DFT results

formula & space group & case & functional & remark & magnetic moment [Bohr magnetons per atom] \\
\hline
Co4RhNiAl6 & #44 & +1% [001] uniaxial strain & PBEsol & - & 0.06 \\
Mn4PdPt & #38 & with the lattice vectors of Mn4PdNi & r²SCAN & doubtful & 0.17 \\
VCrNi12In2 & #139 & - & PBEsol & - & 0.07 \\
CaCr2In4 & #139 & - & r2SCAN+rVV10 & not the ground state & 1.06 \\
Mn3P & #82 & +1.6% [001] uniaxial strain & BEEF-vdW & doubtful: the run may have ended in a false, metastable or unconverged electronic or spin state & 0.14 \\
MnI3 & #193 & up-up-down-down spin configuration & LDA & - & 0.00 \\
FeCo3Ni4 & #71 & - & r²SCAN & - & 1.38 \\
MnN & #139 & - & LDA & - & 0.00 \\